## Al6C3As2 (R-3m)
MACE-MPA-0 (machine-learned potential) results
formation energy from the elements: -0.09 eV per atom

## rhombohedral ordered Zn0.5Cd0.5SnO3 (R3)
MACE-MPA-0 (machine-learned potential) results
remark: without LO-TO splitting
maximum zone-center phonon frequency (no LO-TO splitting): 585 1/cm

## orthorhombic Ba2SrSn3O9 (Cmmm)
DFT-PBE results
remark: doubtful: it includes the strain energy of another functional's geometry
formation energy from the elements: -2.02 eV per atom

## monoclinic Pb3ZrTi2O9 (Pm), applied [100]–[010] shear of +3%
MACE-MPA-0 (machine-learned potential) results
strain-induced change in total energy: 2.089 meV per atom
shear component of the stress tensor: 1.505 GPa